Relaxed structures from a DFT study of these cases:
- Ag on Hf's site in HfN (Fm-3m)
- Ag on N's site in HfN (Fm-3m)
- interstitial Ag in HfN (Fm-3m)
- an added Ag atom in HfN (Fm-3m)
- dissolved Ag in HfN (Fm-3m)
- Ag migration by the interstitial mechanism in HfN (Fm-3m)
- Ag migration by the vacancy mechanism in HfN (Fm-3m)
- a neutral N vacancy in HfN (Fm-3m)

They can include metastable forms and reference structures, such as a clean host or a free molecule. Learned potentials proposed many of the starting structures, and made any amorphous part.

The perfect supercell (64 Hf and 64 N atoms), relaxed in r2SCAN:
128
Lattice="0 9.0511 9.0511 9.0511 0 9.0511 9.0511 9.0511 0" pbc="T T T"
N 2.259 2.263 2.262
Hf 4.522 2.263 2.262
N 4.522 4.525 2.262
Hf 6.785 4.525 2.262
N 6.785 6.788 2.262
Hf 9.047 6.788 2.262
N 9.047 9.051 2.262
Hf 11.31 9.051 2.262
N 4.522 2.262 4.525
Hf 6.785 2.263 4.525
N 2.259 4.525 4.525
Hf 4.522 4.525 4.525
N 6.785 4.525 4.525
Hf 9.047 4.525 4.525
N 4.522 6.788 4.525
Hf 6.784 6.788 4.525
N 9.047 6.788 4.525
Hf 11.31 6.788 4.525
N 6.785 9.051 4.525
Hf 9.047 9.051 4.525
N 11.31 9.051 4.525
Hf 13.573 9.051 4.525
N 9.047 11.314 4.525
Hf 11.31 11.314 4.525
N 6.785 2.263 6.787
Hf 9.047 2.263 6.787
N 4.522 4.525 6.787
Hf 6.785 4.525 6.787
N 9.047 4.525 6.787
Hf 11.31 4.525 6.787
N 2.259 6.788 6.788
Hf 4.522 6.788 6.788
N 6.785 6.788 6.787
Hf 9.047 6.788 6.787
N 11.31 6.788 6.788
Hf 13.573 6.788 6.788
N 4.522 9.051 6.787
Hf 6.785 9.051 6.787
N 9.047 9.051 6.787
Hf 11.31 9.051 6.788
N 13.573 9.051 6.787
Hf 15.836 9.051 6.787
N 6.785 11.313 6.787
Hf 9.047 11.314 6.787
N 11.31 11.314 6.787
Hf 13.573 11.314 6.787
N 9.047 13.576 6.787
Hf 11.31 13.576 6.788
N 9.047 2.262 9.05
Hf 11.31 2.263 9.05
N 6.785 4.525 9.05
Hf 9.047 4.525 9.05
N 11.31 4.525 9.05
Hf 13.573 4.525 9.05
N 4.522 6.788 9.05
Hf 6.784 6.788 9.05
N 9.047 6.788 9.05
Hf 11.31 6.788 9.05
N 13.573 6.788 9.05
Hf 15.836 6.788 9.05
N 2.259 9.051 9.05
Hf 4.522 9.051 9.05
N 6.785 9.051 9.05
Hf 9.047 9.051 9.05
N 11.31 9.051 9.05
Hf 13.573 9.051 9.05
N 15.836 9.051 9.05
Hf 18.098 9.051 9.05
N 4.522 11.313 9.05
Hf 6.785 11.314 9.05
N 9.047 11.314 9.05
Hf 11.31 11.314 9.05
N 13.573 11.314 9.05
Hf 15.836 11.314 9.05
N 6.784 13.576 9.05
Hf 9.047 13.576 9.05
N 11.31 13.576 9.05
Hf 13.573 13.576 9.05
N 9.047 15.839 9.05
Hf 11.31 15.839 9.05
N 9.047 4.525 11.313
Hf 11.31 4.525 11.313
N 6.784 6.788 11.313
Hf 9.047 6.788 11.313
N 11.31 6.788 11.313
Hf 13.573 6.788 11.313
N 4.522 9.051 11.313
Hf 6.785 9.051 11.313
N 9.047 9.051 11.313
Hf 11.31 9.051 11.313
N 13.573 9.051 11.313
Hf 15.836 9.051 11.313
N 6.784 11.314 11.313
Hf 9.047 11.314 11.313
N 11.31 11.314 11.313
Hf 13.573 11.314 11.313
N 15.836 11.314 11.313
Hf 18.098 11.314 11.313
N 9.047 13.576 11.313
Hf 11.31 13.576 11.313
N 13.573 13.576 11.313
Hf 15.836 13.576 11.313
N 11.31 15.839 11.313
Hf 13.573 15.839 11.313
N 9.047 6.788 13.576
Hf 11.31 6.788 13.576
N 6.784 9.051 13.576
Hf 9.047 9.051 13.576
N 11.31 9.051 13.576
Hf 13.573 9.051 13.576
N 9.047 11.314 13.576
Hf 11.31 11.314 13.576
N 13.573 11.314 13.576
Hf 15.836 11.314 13.576
N 11.31 13.576 13.576
Hf 13.573 13.576 13.576
N 15.836 13.576 13.576
Hf 18.098 13.576 13.576
N 13.573 15.839 13.576
Hf 15.836 15.839 13.576
N 9.047 9.051 15.839
Hf 11.31 9.051 15.839
N 11.31 11.314 15.839
Hf 13.573 11.314 15.839
N 13.573 13.576 15.839
Hf 15.836 13.576 15.839
N 15.836 15.839 15.839
Hf 18.098 15.839 15.839
